[ωB97M-V//r²SCAN+rVV10] α-cristobalite SiO2(101) with 4.9 F atoms per nm², ligand transfer F* + AlF(CH3)2 → CH3* + AlF2(CH3), which hands CH3 to a top Si atom (originally bonded to 3 O and 1 F), 1.63 nm² supercell (remark: r2SCAN+rVV10 missed its lab check on barriers; a higher saddle may lie on the way): activation barrier relative to the adsorbed state = 0.89 eV, E_TS relative to the separated reactants = 0.30 eV, reverse activation energy from an intermediate = 1.63 eV, max_(i<j) (E_j − E_i) along the reaction path, including desorption = 0.89 eV